First-principles data

Ti diffusing by the vacancy mechanism in cubic aluminum (Al) (No. 225) (Al-site substitutional–vacancy pair, vacancy also on the Al site) was studied in PBEsol on r2SCAN geometries (remark: the same calculation in r2SCAN missed its lab check on differences between solutes), where its E_a for diffusion, equilibrium c_v equals 2.17 eV and its Q at fixed vacancy concentration equals 1.48 eV.
Within PBEsol on r2SCAN geometries, Sc diffusing by the vacancy mechanism in trigonal ditantalum nitride (Ta₂N) (No. 162) (at a Ta lattice site with a paired Ta vacancy, rich limits bounded by the pure elements or by spontaneously forming vacancies, no competing compounds included) (remark: the same calculation in r2SCAN missed its lab check; diffusion in real samples may be far faster) is found to have a diffusion activation energy at the equilibrium vacancy concentration under Ta-rich conditions of 6.53 eV and a diffusion activation energy at the equilibrium vacancy concentration under N-rich conditions of 4.95 eV.
Be migration by the vacancy mechanism in Ti5Si3 (P63/mcm) (on Ti's site, paired with a vacancy of Ti, rich limits set by the pure elements or spontaneous vacancies, ignoring other compounds) was studied in RPBE on r2SCAN geometries (remark: the same calculation in r2SCAN missed its lab check; an upper bound; diffusion in real samples may be far faster), where its diffusion activation energy at the equilibrium vacancy concentration under Ti-rich conditions equals 4.94 eV and its diffusion activation energy at the equilibrium vacancy concentration under Si-rich conditions equals 3.74 eV.
Mn migration by the vacancy mechanism in Ru2Al3 (I4/mmm) (on Ru's site, paired with a vacancy of Ru, rich limits set by the pure elements or spontaneous vacancies, ignoring other compounds) was studied in PBEsol on r2SCAN geometries (remark: the same calculation in r2SCAN missed its lab check; an upper bound; diffusion in real samples may be far faster), where its diffusion activation energy at the equilibrium vacancy concentration under Ru-rich conditions equals 5.61 eV and its diffusion activation energy at the equilibrium vacancy concentration under Al-rich conditions equals 3.94 eV.
Within r2SCAN, Au migration by the vacancy mechanism in VN (P-6m2) (on N's site, paired with a vacancy of N, rich limits set by the pure elements or spontaneous vacancies, ignoring other compounds) (remark: this method missed its lab check; an upper bound; diffusion in real samples may be far faster) is found to have a diffusion activation energy at the equilibrium vacancy concentration under V-rich conditions of 3.69 eV and a diffusion activation energy at the equilibrium vacancy concentration under N-rich conditions of 6.40 eV.
Cr diffusing by the vacancy mechanism in hexagonal tantalum mononitride (TaN) (No. 189) (at a Ta lattice site with a paired Ta vacancy, rich limits bounded by the pure elements or by spontaneously forming vacancies, no competing compounds included) was studied in r2SCAN (remark: this method missed its lab check; may not be converged with the cell's size; diffusion in real samples may be far faster), where its diffusion activation energy at the equilibrium vacancy concentration under Ta-rich conditions equals 6.86 eV and its diffusion activation energy at the equilibrium vacancy concentration under N-rich conditions equals 4.16 eV.
Within PBEsol on r2SCAN geometries, Ta diffusing by the vacancy mechanism in cubic ScAl (No. 221) (at an Al lattice site with a paired Al vacancy, rich limits bounded by the pure elements or by spontaneously forming vacancies, no competing compounds included) (remark: the same calculation in r2SCAN missed its lab check; the whole cell distorts, so it may depend on the cell's size; an upper bound; diffusion in real samples may be far faster) is found to have a diffusion activation energy at the equilibrium vacancy concentration under Sc-rich conditions of 3.45 eV and a diffusion activation energy at the equilibrium vacancy concentration under Al-rich conditions of 4.38 eV.
Within RPBE on r2SCAN geometries, Al diffusing by the vacancy mechanism in cubic trinickel silicide (Ni₃Si) (No. 221) (at a Ni lattice site with a paired Ni vacancy, rich limits bounded by the pure elements or by spontaneously forming vacancies, no competing compounds included) (remark: the same calculation in r2SCAN missed its lab check; an upper bound; diffusion in real samples may be far faster) is found to have a diffusion activation energy at the equilibrium vacancy concentration under Ni-rich conditions of 2.21 eV and a diffusion activation energy at the equilibrium vacancy concentration under Si-rich conditions of 1.65 eV.
Within PBEsol on r2SCAN geometries, Bi migration by the vacancy mechanism in Nb4N3 (I4/mmm) (on Nb's site, paired with a vacancy of Nb, rich limits set by the pure elements or spontaneous vacancies, ignoring other compounds) (remark: the same calculation in r2SCAN missed its lab check; diffusion in real samples may be far faster) is found to have a diffusion activation energy at the equilibrium vacancy concentration under Nb-rich conditions of 5.12 eV and a diffusion activation energy at the equilibrium vacancy concentration under N-rich conditions of 3.08 eV.
Within optB86b-vdW on r2SCAN geometries, Na diffusing by the vacancy mechanism in hexagonal hafnium diboride (HfB₂) (No. 191) (at a Hf lattice site with a paired Hf vacancy, rich limits bounded by the pure elements or by spontaneously forming vacancies, no competing compounds included) (remark: the same calculation in r2SCAN missed its lab check; may not be converged with the cell's size; diffusion in real samples may be far faster) is found to have a diffusion activation energy at the equilibrium vacancy concentration under Hf-rich conditions of 10.66 eV and a diffusion activation energy at the equilibrium vacancy concentration under B-rich conditions of 7.54 eV.
Within optB86b-vdW on r2SCAN geometries, Cr diffusing by the vacancy mechanism in hexagonal vanadium aluminum carbide (V₂AlC) (No. 194) (Al-site substitutional–vacancy pair, vacancy also on the Al site) (remark: the same calculation in r2SCAN missed its lab check; diffusion in real samples may be far faster) is found to have a diffusion activation energy at the equilibrium vacancy concentration, bulk Al reference of 3.91 eV.
Within RPBE on r2SCAN geometries, Sn diffusing by the vacancy mechanism in cubic nickel monoaluminide (NiAl) (No. 221) (Sn_Ni + V_Ni start, lowest-energy pair with Sn on the Al site, rich limits from the elemental phases or spontaneous vacancy formation, competing phases ignored) (remark: the same calculation in r2SCAN missed its lab check; an upper bound; diffusion in real samples may be far faster) is found to have a diffusion activation energy at the equilibrium vacancy concentration under Ni-rich conditions of 2.78 eV and a diffusion activation energy at the equilibrium vacancy concentration under Al-rich conditions of 1.74 eV.
Within RPBE on r2SCAN geometries, La diffusing by the vacancy mechanism in hexagonal molybdenum phosphide (MoP) (No. 187) (at a Mo lattice site with a paired Mo vacancy, rich limits bounded by the pure elements or by spontaneously forming vacancies, no competing compounds included) (remark: the same calculation in r2SCAN missed its lab check; a structure wasn't relaxed in its final electronic state; a saddle isn't fully relaxed; an upper bound; diffusion in real samples may be far faster) is found to have a diffusion activation energy at the equilibrium vacancy concentration under Mo-rich conditions of 5.38 eV and a diffusion activation energy at the equilibrium vacancy concentration under P-rich conditions of 4.12 eV.
Within PBEsol on r2SCAN geometries, Ir migration by the vacancy mechanism in Ta2C (P-3m1) (on Ta's site, paired with a vacancy of Ta, rich limits set by the pure elements or spontaneous vacancies, ignoring other compounds) (remark: the same calculation in r2SCAN missed its lab check; diffusion in real samples may be far faster) is found to have a diffusion activation energy at the equilibrium vacancy concentration under Ta-rich conditions of 7.69 eV and a diffusion activation energy at the equilibrium vacancy concentration under C-rich conditions of 6.69 eV.
Hf diffusing by the vacancy mechanism in cubic ruthenium aluminide (RuAl) (No. 221) (Hf_Ru + V_Ru start, lowest-energy pair with Hf on the Al site, rich limits from the elemental phases or spontaneous vacancy formation, competing phases ignored) was studied in r2SCAN (remark: this method missed its lab check; an upper bound; diffusion in real samples may be far faster), where its diffusion activation energy at the equilibrium vacancy concentration under Ru-rich conditions equals 3.92 eV and its diffusion activation energy at the equilibrium vacancy concentration under Al-rich conditions equals 2.50 eV.
Within r2SCAN, Be migration by the vacancy mechanism in OsAl (Pm-3m) (on Al's site, paired with a vacancy of Al, rich limits set by the pure elements or spontaneous vacancies, ignoring other compounds) (remark: this method missed its lab check; an upper bound; diffusion in real samples may be far faster) is found to have a diffusion activation energy at the equilibrium vacancy concentration under Os-rich conditions of 5.94 eV and a diffusion activation energy at the equilibrium vacancy concentration under Al-rich conditions of 6.83 eV.